Formula  Symmetry  Case  Theory  Remark  Result
gas-phase reaction Mg(NMe2)2 → Mg(NMe2) + NMe2  -  -  r2SCAN-D4//PBE0-D3(BJ)  not checked against measurements  bond dissociation enthalpy at 298 K 248.1 kJ/mol
Al8Mo3  C2/m, #12  Al self-interstitial (Al_i), angle between the a and c axes of 101°  LAK + defect scattering theory  not checked against measurements; only the initial slope, as a whole at.% may add far less; may not be converged with the cell's size; a host atom left its site as it relaxed; another form has nearly the same energy  residual resistivity in the dilute limit (averaged over directions) 22000 μΩ cm per at.%
a-InGaZnO4 (cooling rate 3 K/ps)  -  12 non-hydroxyl O atoms (those within 4 Å of the defect) at interstitial H (charge +1; as a hydroxyl; nearest metals Ga at 2.3 Å, Ga at 2.7 Å, In at 2.8 Å, Zn at 2.9 Å and In at 3.0 Å)  r²SCAN  not checked against measurements; a learned potential made the glass; includes a lasting rearrangement of the glass; without the cell's charged background, about 0.2 eV higher per unit of positive charge  mean initial-state O 1s binding-energy shift (relative to the same atoms without the defect) 0.07 eV
o-hafnium(IV) oxide  Pca2_1, #29  Sr substitutional on Hf (Sr_Hf)  HSE  -  distance from the Sr atom to its nearest neighbour, O (charge +2) 2.37 Å; displacement of the Sr atom from the lattice site (charge +2) 0.57 Å; distance from the Sr atom to its nearest neighbour, O (charge -1) 2.31 Å; displacement of the Sr atom from the lattice site (charge -1) 0.15 Å; distance from the Sr atom to its nearest neighbour, O (charge -2) 2.24 Å; displacement of the Sr atom from the lattice site (charge -2) 0.10 Å
diamond cubic elemental silicon  Fd-3m, #227  substitutional Ga dopant paired with a substitutional In dopant (Ga_Si–In_Si), minimum-energy configuration at every charge state  HSE  the pair may not be bound  relaxation volume (charge -2, Fermi level at the valence band top) 14.5 Å³; relaxation volume (charge -2, Fermi level at the conduction band bottom) 20.2 Å³; slope of the formation energy with tensile biaxial strain in the (001) plane (charge -2, Fermi level at the valence band top) -112 meV/%; slope of the formation energy with tensile strain under uniaxial stress along [110] (charge -2, Fermi level at the valence band top, minimum over orientations) -54 meV/%; slope of the formation energy with tensile strain under uniaxial stress along [110] (charge -2, Fermi level at the valence band top, maximum over orientations) -50 meV/%
AISe (AgInSe2)  R-3m, #166  DFT-r2SCAN optimised crystal structure  r²SCAN  it has a gap, or nearly one, in some functional, so may be no metal; the lattice has imaginary phonons at 295 K in one or more functionals  mean Fermi velocity 3.39 ×10⁵ m/s
the gas-phase oxygen transfer RhCl(CO) + N2O → RhOCl(CO) + N2  -  -  PBE0-D3(BJ)//ωB97X-D3(BJ)  the same calculation in ωB97M-V missed its lab check on activation energies  activation enthalpy at 298 K (from separated reactants, triplet path) 85.4 kJ/mol
MgO/CaO superlattice (rock salt, (110) orientation)  -  2 and 2 cation planes in turn, stress-free, space group Pmmn, pseudocubic axes a ≤ b, single domain at 0 K and fixed strain  r2SCAN+rVV10 with PBEsol's Born charges and ε∞  not checked against measurements; r2SCAN+rVV10 misses the rise in permittivity seen in real (Be,Mg)O films  lowest principal static permittivity 11.9; middle principal static permittivity 12.7; highest principal static permittivity 47.8